Simulation summary

[PBEsol+DMFT] Co1 Ni2 Sr1 in R-3m, #166: maximum long-time d-shell magnetic moment in the paramagnetic phase = 1.206 Bohr magnetons, highest instantaneous on-site magnetic moment of the d electrons = 1.680 Bohr magnetons, m*/m_band = 3.647
[PBEsol+DMFT] tau-Co23B6: maximum long-time d-shell magnetic moment in the paramagnetic phase = 1.117 Bohr magnetons, highest instantaneous on-site magnetic moment of the d electrons = 1.733 Bohr magnetons
[PBEsol+DMFT] Cr1 F6 Tl1 in R-3, #148: maximum long-time d-shell magnetic moment in the paramagnetic phase = 2.932 Bohr magnetons, highest instantaneous on-site magnetic moment of the d electrons = 3.021 Bohr magnetons
[PBEsol+DMFT] RhNi3 in Pm-3m, (111) surface, 6.2 Å film: maximum long-time d-shell magnetic moment in the paramagnetic phase = 0.436 Bohr magnetons, highest instantaneous on-site magnetic moment of the d electrons = 1.236 Bohr magnetons, m*/m_band = 2.144
[PBEsol+DMFT] B4 Co3 Fe1 in Pm, #6, V_Fe^0 defect, supercell of 32 atoms: maximum long-time d-shell magnetic moment in the paramagnetic phase = 0.712 Bohr magnetons, highest instantaneous on-site magnetic moment of the d electrons = 1.814 Bohr magnetons
[PBEsol+DMFT] C2 In1 Sn1 Ti4 in P-6m2, #187, Mg_In defect, substituted fraction x = 1/4: maximum long-time d-shell magnetic moment in the paramagnetic phase = 0.086 Bohr magnetons, highest instantaneous on-site magnetic moment of the d electrons = 1.580 Bohr magnetons
[PBEsol+DMFT] AgFeZr2F11 in C2/m, Hf substituting for Zr, 1 in 4: maximum long-time d-shell magnetic moment in the paramagnetic phase = 3.923 Bohr magnetons, highest instantaneous on-site magnetic moment of the d electrons = 3.933 Bohr magnetons
[PBEsol+DMFT] Nb2 Ni1 Si2 in Immm, #71: maximum long-time d-shell magnetic moment in the paramagnetic phase = 0.034 Bohr magnetons, highest instantaneous on-site magnetic moment of the d electrons = 1.723 Bohr magnetons
[PBEsol+DMFT] N7 Nb2 Ta3 V2 in P3m1, #156: maximum long-time d-shell magnetic moment in the paramagnetic phase = 0.053 Bohr magnetons, highest instantaneous on-site magnetic moment of the d electrons = 1.686 Bohr magnetons
[PBEsol+DMFT] D03 Fe3Ga in Fm-3m, #225: maximum long-time d-shell magnetic moment in the paramagnetic phase = 2.351 Bohr magnetons, highest instantaneous on-site magnetic moment of the d electrons = 2.630 Bohr magnetons
[PBEsol+DMFT] Al5 Co2 Pt1 Ru2 in P4mm, #99, V_Al^0 defect (site 1 of 5), supercell of 40 atoms: maximum long-time d-shell magnetic moment in the paramagnetic phase = 0.163 Bohr magnetons, highest instantaneous on-site magnetic moment of the d electrons = 1.368 Bohr magnetons
[PBEsol+DMFT] Co1 H3 Sc1 in Cmcm, #63, (100) surface plane, film thickness 3.4 Å: maximum long-time d-shell magnetic moment in the paramagnetic phase = 0.726 Bohr magnetons, highest instantaneous on-site magnetic moment of the d electrons = 1.438 Bohr magnetons